| Formula | Method | Remark | Activation barrier from the separately adsorbed reactants [eV] |
|---|---|---|---|
| c-[C(CH2)CCCCHCH]* + O* → c-[C(CH)CCCCHCH]* + OH* on Ru(10-15) | optB88-vdW//rev-vdW-DF2 | the same calculation in rev-vdW-DF2 missed its lab check | 1.54 |
| CH3C(CH)N + O → CH3C(C)N + OH reaction with all species adsorbed on Mo(321) | rev-vdW-DF2 | this method missed its lab check | 1.34 |